Calculated properties

With r2SCAN+rVV10, we obtain for Hf0.5Zr0.5O2 (polar orthorhombic, Pca2_1) co-doped with Al on 12.5% and Ce on 6.25% of cation sites, with charge-compensating vacancies on 3.12% of the O sublattice (zero pressure, single Hf13Zr13Al4Ce2O62 SQS realization, uniform (no nucleation or domain walls) switching via Pbcm with through-plane O displacement past the cations) (remark: this method missed its lab check; real films switch at far lower fields) an ideal coercive field from the steepest point of the switching energy profile, forward of 17.2 MV/cm and an Ec,int from the path's maximum slope, backward direction of 18.1 MV/cm.

Calculations on Pca2_1 ZrO2:Ge with 3.12% Ge on the cation sublattice and 3.12% uncompensated O vacancies on the O sublattice (zero pressure, single Zr31GeO62 SQS realization, uniform (no nucleation or domain walls) switching via Pbcm with through-plane O displacement past the cations) with LDA (remark: the same calculation in r2SCAN+rVV10 missed its lab check; real films switch at far lower fields) yield an ideal coercive field from the steepest point of the switching energy profile, forward of 11.9 MV/cm and an Ec,int from the path's maximum slope, backward direction of 11.5 MV/cm.

Calculations on wurtzite AlN with 25% Mg and 12.5% Ta on the cation sublattice (uniform switching path through layered-hexagonal, (0001) film, ε_biax = 0%, one quasirandom Al30Mg12Ta6N48 cell) with PBEsol (remark: the same calculation in r2SCAN+rVV10 missed its lab check; real films switch at far lower fields) yield an ideal coercive field from the steepest point of the switching energy profile, forward of 19.1 MV/cm and an Ec,int from the path's maximum slope, backward direction of 17.9 MV/cm.

With r2SCAN, we obtain for wurtzite-type AlN with scandium substituted on 50% of the cation sites (uniform switching path through layered-hexagonal, (0001) film, ε_biax = -2%, one quasirandom Al24Sc24N48 cell) (remark: the same calculation in r2SCAN+rVV10 missed its lab check; real films switch at far lower fields) an ideal coercive field from the steepest point of the switching energy profile, forward of 20.1 MV/cm and an Ec,int from the path's maximum slope, backward direction of 19.6 MV/cm.

With r2SCAN, we obtain for polar o-ZrO2 co-doped on the cation sublattice with Al (6.25%) and Ta (6.25%) (zero external stress, single Zr28Al2Ta2O64 SQS cell, concerted ferroelectric switching via tetragonal geometry) (remark: the same calculation in r2SCAN+rVV10 missed its lab check; real films switch at far lower fields) an ideal coercive field from the steepest point of the switching energy profile, forward of 7.0 MV/cm and an Ec,int from the path's maximum slope, backward direction of 7.5 MV/cm.

Calculations on wurtzite-type GaN with gadolinium substituted on 16.7% of the cation sites (uniform switching path through layered-hexagonal, (0001) film, ε_biax = -1%, one quasirandom Ga40Gd8N48 cell) with LDA (remark: the same calculation in r2SCAN+rVV10 missed its lab check; real films switch at far lower fields) yield an ideal coercive field from the steepest point of the switching energy profile, forward of 41.9 MV/cm and an Ec,int from the path's maximum slope, backward direction of 41.0 MV/cm.

Calculations on calcium-doped ZrO2 in the polar Pca2_1 phase, Ca on 3.12% of cation sites with compensating V_O on 1.56% of O sites (biaxially strained (0%) (111) film, single Zr31CaO63 SQS, coherent polarization reversal by exchange of the polar and nonpolar spacer layers) with r2SCAN+rVV10 (remark: this method missed its lab check; real films switch at far lower fields) yield an ideal coercive field from the steepest point of the switching energy profile, forward of 8.3 MV/cm and an Ec,int from the path's maximum slope, backward direction of 7.4 MV/cm.

With PBEsol, we obtain for GaN (wurtzite), Ge content 18.8% of cation sites, compensating cation vacancies 6.25% of cation sites (0 GPa, one Ga36Ge9N48 quasirandom supercell, spatially uniform +P to −P switching through P6_3/mmc) (remark: the same calculation in r2SCAN+rVV10 missed its lab check; real films switch at far lower fields) an ideal coercive field from the steepest point of the switching energy profile, forward of 36.6 MV/cm and an Ec,int from the path's maximum slope, backward direction of 35.9 MV/cm.

With r2SCAN+rVV10, we obtain for polar orthorhombic (Pca21) ZrO2 with Sn on 25% of the cation sites (stress-free, one quasi-random Zr24Sn8O64 cell, uniform polarization reversal with the polar and spacer layers swapping roles) (remark: this method missed its lab check; real films switch at far lower fields) an ideal coercive field from the steepest point of the switching energy profile, forward of 3.9 MV/cm and an Ec,int from the path's maximum slope, backward direction of 5.4 MV/cm.

With r2SCAN, we obtain for polar orthorhombic (Pca2_1) HfO2, Ce on 6.25% of cation sites, dopants filling adjacent cation planes in turn, planes normal to the polar phase's c axis (homogeneous switching via polar/spacer layer exchange, stress-free Hf30Ce2O64 cell) (remark: the same calculation in r2SCAN+rVV10 missed its lab check; another path to the same state is lower; real films switch at far lower fields) an ideal coercive field from the steepest point of the switching energy profile, forward of 13.4 MV/cm and an Ec,int from the path's maximum slope, backward direction of 14.7 MV/cm.

With r2SCAN, we obtain for wurtzite-type ZnO with magnesium substituted on 50% of the cation sites (uniform switching path through layered-hexagonal, (0001) film, ε_biax = -2%, one quasirandom Zn24Mg24O48 cell) (remark: the same calculation in r2SCAN+rVV10 missed its lab check; real films switch at far lower fields) an ideal coercive field from the steepest point of the switching energy profile, forward of 32.7 MV/cm and an Ec,int from the path's maximum slope, backward direction of 32.8 MV/cm.

With PBEsol, we obtain for wurtzite AlN with B on 25% of the cation sites, with the dopants confined to every second basal plane (stress-free, Al36B12N48 cell, uniform polarization reversal through the layered hexagonal structure) (remark: the same calculation in r2SCAN+rVV10 missed its lab check; real films switch at far lower fields) an ideal coercive field from the steepest point of the switching energy profile, forward of 66.6 MV/cm and an Ec,int from the path's maximum slope, backward direction of 62.6 MV/cm.